Calculated properties

HSE06 run on C at an interstitial site near the interface between (11̄00)-oriented 4H-SiC and its SiO₂ overlayer, 0.6 Å into amorphous SiO₂ from interface 2, bonded to 1 C + 1 O at charge +2 and to 1 C + 2 Si at charge -2 (remark: one site in one model; this method missed its lab check) finished: effective U for charge state +1 = 1.18 eV, effective U for charge state 0 = 1.36 eV
ωB97X-D3(BJ) run on the gas-phase ligand exchange TaH3Cl2 + BH3 → TaH4Cl + BH2Cl finished: interatomic distance R(Ta-H) of the newly created bond in the first product = 1.76 Å, Ta–H Mayer bond order in the first product (new bond) = 0.97, net atomic charge of Ta in the first product by Hirshfeld partitioning = 0.59 e
PBEsol run on Ru(0001) with no preadsorbed species, band of the scissor of CH2 bonded to C and Ru (mixed with the antisymmetric deformation of CH3 bonded to Pt; C-C stretch of CH2 bonded to C and Ru; one mode per cell) at the reacting site after the step Pt(MeCp)Me3 → C9H15Pt* + H* (Pt(MeCp)Me3 dissociates at a C-H bond of the ring's methyl), cell area 1.0 nm² (remark: not checked against measurements; the product may have lower forms) finished: integrated IR absorption intensity per cell, polarised along the surface normal = 0.9 km/mol
RPBE on r²SCAN+rVV10 geometries run on shorted metal-ferroelectric-metal structure of Pca2_1 Hf₀.₅Zr₀.₅O₂(001) with Ti-terminated TiN(111) as top and bottom electrodes, N = 8 cation planes, ordered alloy, strained rock-salt TiN fitted to the film, atomically sharp single-domain model, polarization referenced to cubic fluorite, Pt replacing the electrode metal in the plane touching the top interface, polarization directed toward the top interface (remark: not checked against measurements; an electrode reconstructed) finished: electric field in the film perpendicular to the interfaces (positive in the polarisation direction) = 9.0 MV/cm
r²SCAN run on Ru2Al3 (space group I4/mmm), V on Ru's site (remark: not checked against measurements) finished: heat of solution of vanadium (references: bulk V and bulk Ru) = 1.38 eV
B2GP-PLYP-D3(BJ)//ωB97X-D3(BJ) run on gaseous SnH3(hmds), name: (bis(trimethylsilyl)amido)trihydridotin (remark: not checked against measurements) finished: ionization energy without geometry relaxation = 8.55 eV, adiabatic ionization energy = 7.98 eV, adiabatic electron affinity (AEA) = 0.05 eV, negative-ion vertical detachment energy = 1.83 eV
r²SCAN run on HfSiO₄ (space group I4₁/amd, tetragonal), B incorporated on the Si sublattice complexed with antisite Si on the Hf sublattice, lowest-energy structure taken separately for each charge (remark: the pair may not be bound; not checked against measurements) finished: lowest eigenvalue of the elastic dipole tensor in charge state -3, with the Fermi level at the VBM (positive for lattice expansion) = 4.9 eV, second-largest principal value of the elastic dipole tensor Pij at q = -3 with the Fermi level at the valence band edge (positive sign for expansion) = 10.2 eV, largest principal elastic dipole component, q = -3, Fermi level referenced to and set at the VBM (positive sign for lattice dilation) = 11.5 eV
r²SCAN+rVV10 with HSE06 band edges + a polaron self-interaction correction run on As₂Se₃ (space group C2/m, monoclinic), Pd incorporated on the As sublattice, at the 4i position with 3 Se nearest neighbours at 2.47 Å on average (remark: less sure for a partly filled d or f shell; may be too deep; a charge may not be stable; this method missed its lab check) finished: charge-state transition level (−/2−) referenced to the VBM = 0.55 eV, charge-state transition level (−/2−) under the CBM = 0.51 eV, charge-state transition level (2−/3−) referenced to the VBM = 0.64 eV, charge-state transition level (2−/3−) under the CBM = 0.42 eV
HSE06-D3(BJ)//r²SCAN+rVV10 run on α-Al₂O₃(0001) bearing 15.3 bridging OH per nm² (hydroxylated), reaction O-H* + Si(OMe)4 → O-Si(OMe)3* + MeOH (first ligand exchange), 1.37 nm² supercell (remark: r2SCAN+rVV10 missed its lab check on barriers) finished: barrier height ΔE‡ referenced to the adsorbed reactant state = 0.77 eV, energy of the transition state with respect to the infinitely separated reactants = -0.12 eV, Ea,rev (from adsorbed products) = 1.21 eV, overall barrier Eb (biggest climb from any state to a downstream state, up to and including desorption) = 0.77 eV
HSE06 run on β-Ga₂O₃ (space group C2/m, monoclinic), Hf incorporated on the Ga sublattice complexed with Li incorporated on the Ga sublattice, lowest-energy structure taken separately for each charge (remark: not checked against measurements) finished: lowest eigenvalue of the elastic dipole tensor in charge state -1, with the Fermi level at the VBM (positive for lattice expansion) = 11.2 eV, second-largest principal value of the elastic dipole tensor Pij at q = -1 with the Fermi level at the valence band edge (positive sign for expansion) = 11.5 eV, largest principal elastic dipole component, q = -1, Fermi level referenced to and set at the VBM (positive sign for lattice dilation) = 13.4 eV
HSE06//r²SCAN+rVV10 run on fluorinated m-HfO₂(001), 7.6 bridging F nm⁻², after an uptake of 1.9 HF nm⁻², removal of one surface atom as H2O(g), 1.05 nm² surface cell (remark: not checked against measurements; an upper bound; the starting surface has a lower form) finished: removal energy at the easiest site found, with any ligands taken from the surface = 1.70 eV
HISS run on Cl occupying the oxygen site in amorphous 2:3:1 In-Ga-Zn oxide, on a host O site, original nearest neighbours Ga (1.94 Å), Ga (2.06 Å), In (2.23 Å) and In (2.37 Å) (remark: a learned potential made the glass; not checked against measurements; one site in one model) finished: Fermi level, counted upwards from the conduction band minimum, at which the ion takes two electrons and parts into a neutral O vacancy and a distant ion (charge +1) = 0.52 eV